First-principles data

* CsInBr3 (P-1): DFT (PBEsol) lowest zone-center optical phonon frequency (negative if imaginary) 24.49 cm^-1
* YCuBC (P4/nmm): DFT-LDA lowest zone-center optical phonon frequency (negative if imaginary) 125.5 cm^-1
* Co6Ru (R-3): SevenNet-l3i5 (machine-learned potential) lowest zone-center optical phonon frequency (negative if imaginary) 132.4 cm^-1
* IrGa2O6 (Pnnm): DFT (PBEsol) lowest zone-center optical phonon frequency (negative if imaginary) 97.10 cm^-1
* Pt3GeBi5 (P31m): DFT (PBEsol) lowest zone-center optical phonon frequency (negative if imaginary) 49.11 cm^-1
* MoNb2ZrN4 (P3m1): PET-MAD-S 1.6 (machine-learned potential) lowest zone-center optical phonon frequency (negative if imaginary) 104.3 cm^-1
* KGeF3 (P2_1/m): SevenNet-l3i5+D3(BJ) (machine-learned potential) lowest zone-center optical phonon frequency (negative if imaginary) 43.95 cm^-1
* Ni2ScGe2 (I4/mmm): SevenNet-l3i5 (machine-learned potential) lowest zone-center optical phonon frequency (negative if imaginary) 67.03 cm^-1
* ordered In0.8Ga0.2Te0.6Se0.4 (R-3m): PET-OMat-S (machine-learned potential) lowest zone-center optical phonon frequency (negative if imaginary) 29.01 cm^-1
* V4Fe5Ga (P4/mmm): PET-OMat-S (machine-learned potential) lowest zone-center optical phonon frequency (negative if imaginary) 73.77 cm^-1
* CaZnAsH (R-3m): DFT (PBEsol) lowest zone-center optical phonon frequency (negative if imaginary) 77.06 cm^-1
* Al3Cu2Co (P3m1): DFT (PBEsol) lowest zone-center optical phonon frequency (negative if imaginary) 69.60 cm^-1
* NiPtCo4 (P6/mmm): PET-OMat-S (machine-learned potential) lowest zone-center optical phonon frequency (negative if imaginary) 81.02 cm^-1
* SrCa8Bi6 (R-3): PET-OMAD-S (machine-learned potential) lowest zone-center optical phonon frequency (negative if imaginary) 39.74 cm^-1
* Co3Pt4Ni2 (C2/m): MACE-MPA-0 (machine-learned potential) lowest zone-center optical phonon frequency (negative if imaginary) 81.64 cm^-1
* NiRb2Br4Cl2 (I4/mmm): DFT (PBEsol) lowest zone-center optical phonon frequency (negative if imaginary) 27.87 cm^-1
* SrCuBi (P-6m2): PET-OMAD-S (machine-learned potential) lowest zone-center optical phonon frequency (negative if imaginary) 58.42 cm^-1
* CoLa2Si (R3m): DFT (PBEsol) lowest zone-center optical phonon frequency (negative if imaginary) 54.51 cm^-1
* ordered Hf0.5ZrTi0.5N (Amm2): MACE-MPA-0 (machine-learned potential) lowest zone-center optical phonon frequency (negative if imaginary) 31.04 cm^-1
* Pt8Ru (I4/mmm): DFT (PBEsol) lowest zone-center optical phonon frequency (negative if imaginary) 98.92 cm^-1
* MgCuInTe3 (Cm): DFT (PBEsol) lowest zone-center optical phonon frequency (negative if imaginary) 40.73 cm^-1
* TaHfS3Se (Pm): rVV10 lowest zone-center optical phonon frequency (negative if imaginary) 69.42 cm^-1
* MgCa4Te5 (R-3m): PET-MAD-S 1.6 (machine-learned potential) lowest zone-center optical phonon frequency (negative if imaginary) 44.56 cm^-1
* InCdTiCl6 (P312): DFT (PBEsol) lowest zone-center optical phonon frequency (negative if imaginary) 36.92 cm^-1